crystal & case & theory & remark & change in E_ads with respect to the pristine surface (positive = less strongly bound) [eV] \\
\hline
NH2NH adsorbed on Ru(0001) precovered with 0.6 cymene per nm² & 1.59 nm² cell, cymene: p-cymene & r²SCAN+rVV10//rev-vdW-DF2 & the same calculation in rev-vdW-DF2 missed its lab check on clean surfaces; the clean surface's cell may differ in width & 0.18 \\
MoCl₄ adsorbed on Mo(110) already carrying 23.2 B adatoms per square nanometre & 1.12 nm² cell & r²SCAN+rVV10//rev-vdW-DF2 & the same calculation in rev-vdW-DF2 missed its lab check on clean surfaces; an adsorbed state may be short-lived; it may split as it lands & 2.27 \\
Al(CH3)2Cl adsorbed on Al-terminated θ-CuAl2(001) precovered with 2.2 acac per nm² & 1.83 nm² cell, acac: acetylacetonate & RPBE//rev-vdW-DF2 & the same calculation in rev-vdW-DF2 missed its lab check on clean surfaces; the surface itself rearranges; the layer has a lower arrangement that the search missed; the clean surface's cell may differ in width; it binds differently on the clean surface & 0.69 \\
Ir(EtCp)(chd) adsorbed on Ir(111) precovered with 5.6 NH per nm² & 1.61 nm² cell, chd: 1,3-cyclohexadiene & rev-vdW-DF2 & this method missed its lab check on clean surfaces; the layer has a lower arrangement that the search missed; the search may have missed a lower arrangement of the layer; it binds differently on the clean surface & 0.24 \\